Formula & Space group & System & Theory & Remark & Result \\
\hline
C6H8N8Se8 & C2/m, monoclinic & external pressure of 3 GPa & HISS & - & theoretical E_gap 0.0 eV \\
Se5Te3VW3 & P3m1, trigonal & - & PBEsol+SOC & - & total magnetic moment per atom 0.1 μB per atom \\
magnesium metasilicate (MgSiO3) & Pbca, orthorhombic & sheared by +4.5% between the [010] and [001] axes & DFT-PBEsol & - & strain-induced change in total energy 5.054 meV/atom; stress in shear 3.439 GPa \\
scandium tantalate (ScTaO4) & P21, monoclinic & sheared by +1.5% between the [100] and [010] axes & DFT-HSE06 & - & theoretical E_gap 4.7 eV \\
Ba3OS4Si & R3m, rhombohedral & - & DFT-r2SCAN & - & theoretical E_gap 3.3 eV \\
C10H10Cl2CdN6O2 & P-1, triclinic & (001) in-plane biaxial strain of +2.4% & r²SCAN+D3(BJ) & doubtful & electron effective mass m* 4.09 m₀ \\
Mn2Mo3Ni3Pt2 & P4/mmm, tetragonal & (110) in-plane biaxial strain of +2% & DFT-PBEsol & - & atomic volume 13 Å³ per atom \\
CaMnP2W & I-4m2, tetragonal & uniaxial [100] strain of -1% & DFT-r2SCAN & - & near-Fermi-level density of states (DOS, window half-width ≈ 0.2 eV) 0.531 states/eV per atom; degree of spin polarisation around EF 4.41 %; largest atomic spin magnetic moment 3.191 μ_B \\
carbon dioxide (CO2) & R-3c, rhombohedral & external pressure of 1 GPa & LMBJ & - & electron effective mass m* 3.29 m₀ \\
C3Hf3N2Ta2 & I4/mmm, tetragonal & - & DFT-r2SCAN & - & formation energy from the elements -1.3 eV/atom \\
AgAlPdZn & P4/nmm, tetragonal & - & MACE-MPA-0 (machine-learned potential) & - & energy difference ΔE with respect to the F-43m ordered configuration -13.29 meV/atom \\
AlAsIn5P5 & P3m1, trigonal & - & TM & doubtful: it includes the strain energy of another functional's geometry & formation energy from the elements -0.2 eV/atom \\
aluminum niobate (AlNbO4) & Cmcm, orthorhombic & in the unit cell of AlVO4 & GW (G0W0 from r²SCAN) & - & theoretical smallest valence-to-conduction band gap at the same k-point 5.793 eV \\
MoN4Zr4 & I4/m, tetragonal & (001) in-plane biaxial strain of +0.75% & PBEsol+DMFT & - & theoretical E_gap 0.0 eV \\
Cs3CuGe4 & Pmmn & - & MACE-MPA-0 (machine-learned potential) & without LO-TO splitting & maximum zone-center phonon frequency (no LO-TO splitting) 238 cm-1 \\
Hg3MgSe3Te & Amm2, orthorhombic & - & DFT-PBEsol & - & formation energy from the elements -0.4 eV/atom \\